First-principles data

crystal; symmetry; case; theory; remark; electron affinity χ [eV]; experimental value
In2Al3Sb5; I-4m2; (100) surface, 4.5 Å film; HSE06; -; 3.5; -
AcFBrI; -; S at the F position (SF) in a sheet, substitution level 1/9; r²SCAN+rVV10; doubtful; 5.8; -
SnSSe; P63mc; sheet, 3 layers; LAK; doubtful; 5.9; -
BaMgBiH; P4/nmm; (100) surface, 9.4 Å film; r²SCAN; -; 2.0; -
YSO; Cmce, No. 64; (110) face, 7.7 Å slab; LDA; -; 2.6; -
plumboselite (Pb3SeO5); -; two-dimensional (2D) nanosheet, 1L; r²SCAN+rVV10; -; 2.2; -
PtOF2; -; Cl at the F position (ClF) (2-fold site) in a sheet, substitution level 1/16; r²SCAN; doubtful: the cell isn't fully relaxed; 7.8; -
ordered CdSe0.5Te0.5; Pmc21, No. 26; (110) face, 11.5 Å slab; BLYP; -; 4.1; -
ScBiSe3; P21/m, No. 11; (100) face, 13.0 Å slab; r²SCAN; -; 5.3; -
RbLiBr2; Immm; (100) surface, 10.7 Å film; HSE06; -; 1.6; -
Pb2AuI7; P-1, No. 2; (100) face, 4.3 Å slab; PBEsol; -; 5.1; -
Y2CI2; P-3m1; sheet, 3 layers; HSE06+D3; -; 4.4; -
Ag2SnTiS4; Pmn21, No. 31; (110) face, 10.5 Å slab; HISS; -; 3.8; -
Li2YO6I; R-3, No. 148; (11-20) face, 5.1 Å slab; HISS; -; 4.0; -
Ge5SSe3Te; R3m, No. 160; (11-20) face, 7.9 Å slab; HSE06; -; 3.9; -
Cs4KAu5; P4/mmm; (110) surface, 8.8 Å film; TASK; -; 0.9; -
ordered In0.5Al0.5As; P3m1, No. 156; (11-20) face, 12.4 Å slab; LDA; -; 4.1; -
Al2BAs3; Imm2, No. 44; (010) face, 11.4 Å slab; LDA; -; 4.1; -
CsNa2F3; Immm; (010) surface, 9.1 Å film; PBEsol; -; 1.0; -
Cs4RuO4; I4/m, No. 87; (100) face, 17.0 Å slab; PBEsol; not the ground state; 1.1; -
CdHgZn3Te5; R3m, No. 160; (11-20) face, 4.4 Å slab; HISS; -; 3.1; -
tetragonal rutile tin dioxide; -; (101) face, 10.7 Å slab; r²SCAN; -; 6.2; SnO2 (rutile, P42/mnm): electron affinity 4.5 eV (approximate, from conduction band minimum versus vacuum)
Bi2S2Te; R-3m; sheet, 1 layer; rVV10; -; 5.2; -
AcOH; R-3m, No. 166; (10-10) face, 3.6 Å slab; BEEF-vdW; -; 2.2; -
Zr2Pt2GaBi; I-42d, No. 122; (110) face, 11.2 Å slab; HSEsol+SOC; -; 4.0; -
Gd2O3 (gadolinia); -; (0001) thin film, ca. 12 Å thick; HSEsol; -; 1.9; -
CsSnS3; P-1; (110) surface, 14.4 Å film; LDA; -; 3.5; -
Fr2PdBr6; Fm-3m, No. 225; (111) face, 18.6 Å slab; r²SCAN; -; 5.2; -
Mo3S5Te; -; two-dimensional (2D) nanosheet; r²SCAN; doubtful; 3.6; -
RbAgO2; Cmcm; (100) surface, 9.3 Å film; HISS; -; 2.3; -
ordered In2S1.5Se1.5; Pm, No. 6; two-dimensional (2D) nanosheet, 1L; r²SCAN+D3(BJ)-ATM+SOC; doubtful; 4.4; -
In5N4P; R3m, No. 160; (11-20) face, 3.6 Å slab; r²SCAN; -; 4.0; -